First-principles data

We ran r2SCAN on the (100) surface plane of Nb2MoRh (space group P4/mmm) (top layer a half layer of Nb, then MoRh) and found that its surface energy per unit area is 2.82 J m⁻².
When the (100) surface plane of YNiIn2 (space group Cmcm) (top layer YNiIn2, then YNiIn2) is calculated with r2SCAN, the azimuthally averaged tensile surface stress is 1.7 N/m.
When a neutral O vacancy in Sr2CuSi2O7 (space group P-421m) (site 8f at 0.08 0.19 0.82, O-rich) is calculated with r2SCAN, the formation energy E_f is 4.71 eV.
We ran PBE0 on a pair made of a P-on-Si substitution and an interstitial H atom in HfSiO4 (space group I41/amd) and found that its pair binding energy for (P_Si–H_i)[2+] formed from P_Si[+] + H_i[+] (positive means attraction) is -0.37 eV, its pair binding energy for (P_Si–H_i)[0] formed from P_Si[+] + H_i[−] (positive means attraction) is 0.65 eV and its pair binding energy for (P_Si–H_i)[2−] formed from P_Si[−] + H_i[−] (positive means attraction) is 0.11 eV.
When the (10-10) surface plane of ferroelectric BaAl2O4 (top layer Ba4O4, then O, from the bulk band edges) is calculated with r2SCAN, the E_vac − E_VBM is 5.08 eV.
When Se vacancy in wurtzite MgSe (space group P63mc) is calculated with DD-RSH-CAM (remark: further charges may be stable), the charge-state transition level (2+/0) referenced to the VBM is 2.83 eV, the charge-state transition level (2+/0) under the CBM is 1.80 eV, the charge-state transition level (0/−) referenced to the VBM is 4.48 eV and the charge-state transition level (0/−) under the CBM is 0.15 eV.
We ran r²SCAN+U on the (105) surface plane of Nd4Ni3O8 (space group I4/mmm) (top layer O, then NiO and Nd and, on the other side, top layer O, then Nd) and found that its average surface formation energy is 1.19 J m⁻², its energy of occupied surface states above the valence band maximum is 0.57 eV and its average of the principal surface stresses (mean of both faces, tension positive) is 1.9 N/m.
We ran HSE06 on the (001) surface of MgZr2O5 (space group Cmcm) (ending in half a plane of MgO over O, from the bulk band edges) and found that its E_vac − E_VBM is 7.12 eV.
When the (100) surface plane of Cu2ZnGeSe2S2 (space group Fmm2) (top layer a half layer of Cu2S2, then ZnGeSe2, from the bulk band edges) is calculated with HSE06, the E_vac − E_VBM is 5.93 eV.
We ran r2SCAN on a random alloy of Nb0.75Tb0.25B2 (space group P6/mmm) and found that its enthalpy of formation is -0.73 eV/atom.
We ran r2SCAN on the (101) surface plane of marcasite-type FeP2 (space group Pnnm) (top layer P, then Fe, from the bulk band edges) and found that its electron affinity χ is 4.51 eV.
When a Dy-on-Pb substitution in Pb2(SO4)F2 (space group C2/c) is calculated with HSE06 (remark: 4f levels left out), the charge-state transition level (+/−) referenced to the VBM is 4.05 eV and the charge-state transition level (+/−) under the CBM is 1.00 eV.